Simulation summary

We ran r²SCAN on Pb2(BO3)F (Cm) and found that its static εr is 38.9.
We ran r2SCAN+rVV10 on rhombohedral Cl4 K1 Rb2 Tl1 (No. 160) and found that its static εr is 11.4.
We ran r2SCAN+rVV10 on tetragonal Cs2 Na1 Sb1 Se4 (No. 121) and found that its static εr is 6.9.
We ran r²SCAN on delta-tantalum oxynitride and found that its static εr is 31.8.
We ran r²SCAN on hexagonal Cs1 O12 Se2 V3 (No. 173) and found that its static εr is 11.4.
We ran r²SCAN on hexagonal scandium(III) chloride (No. 193) and found that its static εr is 6.1.
We ran GGA-PBEsol on cubic Ru1 Te1 Ti1 (No. 216) and found that its static εr is 31.1.
We ran r²SCAN on rhombohedral Li1 Lu1 O2 (No. 166) and found that its static εr is 38.1.
We ran GGA-PBEsol on monoclinic O4 Sn1 Ti1 (No. 13) and found that its static εr is 27.8.
When rhombohedral Ca1 Hg1 O2 (No. 166) is calculated with HSE, the static εr is 7.1.
We ran r2SCAN+rVV10 on tetragonal Ba2 Br4 Cl1 Cs1 (No. 140) and found that its static εr is 7.3.
We ran r2SCAN+rVV10 on SrAl2Te4 (I422) and found that its static εr is 10.9.
We ran r²SCAN on Ba3Sc2O5S (P4/mmm) and found that its static εr is 25.6.
When orthorhombic zirconium oxyphosphate (No. 64) is calculated with r²SCAN, the static εr is 11.0.
We ran r²SCAN on monoclinic Ca2 O6 Sr1 (No. 5) and found that its static εr is 8.3.
We ran r²SCAN on rhombohedral Cs1 Rh1 S2 (No. 166) and found that its static εr is 12.0.
We ran r²SCAN on orthorhombic ordered Ba0.5Sr0.5HfO3 (No. 63) and found that its static εr is 37.4.
When AlSi2O4(PO4) (P1) is calculated with r²SCAN, the static εr is 4.0.
When Ca3B2N4 (Cmce) is calculated with r²SCAN, the static εr is 12.9.
We ran r2SCAN+rVV10 on Cu2TeS3 (Cc) and found that its static εr is 15.7.
When orthorhombic Cs2 Pd3 Te4 (No. 69) is calculated with r2SCAN+rVV10, the static εr is 10.8.
We ran r²SCAN on huntite-type yttrium gallium borate and found that its static εr is 14.6.
When PbBO2F (P21) is calculated with r²SCAN, the static εr is 21.9.
When β-vanadium(V) oxide is calculated with r2SCAN+rVV10, the static εr is 28.9. As measured, V2O5 (Pmmn) has a static permittivity of 14.